Simulation summary

Compound & Space group & System & Theory & Remark & Mean electron effective mass [electron masses] & observed \\
\hline
tetragonal AgAl$_2$CuS$_4$ & I-42m & under 20 GPa & SOGGA & - & 0.49 & - \\
half-Heusler TiPtGe & F-43m & +0.75% uniaxial strain along [110] & r2SCAN & doubtful & 0.57 & - \\
monoclinic C$_{18}$H$_{16}$S$_2$ & P2$_1$/c & under 1.5 GPa & HSE06+D3(BJ) & - & 2.41 & - \\
C12H14N4O6Zn & P-1 & at 0.5 GPa & rVV10 & - & 1.82 & - \\
cubic MgO$_2$ & Pa-3 & - & PBEsol & - & 1.91 & - \\
tetragonal O$_2$TeY$_2$ & I4/mmm & under biaxial strain of +2% in the (110) plane, other dimensions fixed & HSE06 & doubtful & 1.27 & - \\
C20Br14N4 & P-1 & at 3 GPa & PBEsol+D3(BJ) & - & 1.50 & - \\
monoclinic C$_6$H$_5$AsO$_3$ & P2$_1$/m & under 1 GPa & vdW-DF3-opt1 & - & 2.03 & - \\
delafossite AlCuO$_2$ & R-3m & - & mTASK & - & 0.73 & - \\
trigonal Ga$_3$SSe$_2$ & P3m1 & biaxially strained by +0.75% in the (0001) plane & PBEsol+D3(BJ) & - & 0.13 & - \\
orthorhombic BeSeTe$_2$Zn$_2$ & Imm2 & - & r2SCAN & - & 0.40 & - \\
rhombohedral F$_6$HfMn & R-3 & - & PBEsol & doubtful & 2.04 & - \\
C6H18Cl4P2Si & P21/c & at 2 GPa & PBEsol+D3 & doubtful & 1.89 & - \\
hexagonal SeZn & P6$_3$mc & - & PBEsol & - & 0.09 & SeZn (F-43m): electron mass = 0.16 m_e (zone-centre band edge, estimated for 0 K) \\
cubic BeHg$_3$S$_4$ & P-43m & - & r2SCAN & - & 0.11 & - \\
C13H16Ru & P212121 & - & HISS & - & 3.37 & - \\
cubic Br$_4$Si & I-43m & under 1 GPa & TASK & - & 1.52 & - \\
trigonal AgScSe$_2$ & P3m1 & - & MVS & - & 0.94 & - \\
α-PbO2-type SnO2 & Pbcn & -1.5% biaxial strain in the (100) plane & SOGGA & - & 0.18 & unstrained SnO2 (P42/mnm): electron mass = 0.3 m_e (density-of-states) \\
cubic BaO$_3$P & Fm-3m & - & r2SCAN & - & 0.32 & - \\
scheelite-type O$_4$VY & - & biaxially strained by -1.2% in the (100) plane & r2SCAN & doubtful & 3.22 & - \\
rhombohedral Be$_5$Cd$_3$Te$_8$ & R3m & - & BEEF-vdW & - & 0.19 & - \\
triclinic C$_8$H$_9$NTe & P-1 & - & r2SCAN+rVV10 & - & 1.11 & - \\
tetragonal BaCu$_2$O$_4$ & I4$_1$/a & - & r2SCAN & doubtful & 7.72 & - \\
trigonal Pt$_3$Si$_3$Ti$_2$Zr & P3m1 & biaxially strained by +1% in the (0001) plane & PBEsol & - & 0.48 & - \\
monoclinic Se$_5$Tl$_2$ & C2/m & - & r2SCAN & - & 0.18 & - \\
orthorhombic Li$_2$MgS$_4$Si & Aem2 & - & r2SCAN & doubtful: the gap is so narrow that the bands may be inverted & 0.46 & - \\
tetragonal MgNa$_2$Se$_4$Sn & I-4 & fixed MgAg$_2$SnSe$_4$ cell & PBEsol & - & 0.27 & - \\
In2WO6 & I-42m & - & r2SCAN & - & 0.48 & - \\
triclinic GeLi$_2$Te$_3$ & P1 & - & HSE06 & - & 0.51 & - \\
orthorhombic La$_2$MgO$_5$Pb & Immm & fixed BaMgLa$_2$O$_5$ cell & rSCAN & - & 0.47 & - \\
cubic BiHgNaSr & F-43m & - & r2SCAN & - & 0.20 & - \\